Computed values

formula & system & theory & remark & strongest force attracting the OH species back towards the surface [eV/Å] & OH displacement along the outward normal at peak force [Å] & polar angle of the OH flight direction upon escape from the surface [deg] & translational kinetic energy of OH parallel to the surface at the moment of escape [eV] & internal kinetic energy E$_{kin}$,int of OH on clearing the surface [eV] & slab kinetic energy at the moment of OH escape [eV] \\
\hline
amorphous SiO$_2$ with free OH at a surface density of 1.4 groups/nm² & recoil ejection of OH from the surface, single trajectory, recoil energy 8.042 eV, whole OH group kicked along the outward surface normal, 1 O–Si bond to the surface, group's O atom 0.11 Å below the topmost atom, 1.45 nm² cell, 0 K & r²SCAN molecular dynamics & a learned potential made the glass & 4.13 & 0.89 & 61 & 0.61 & 0.01 & 0.52 \\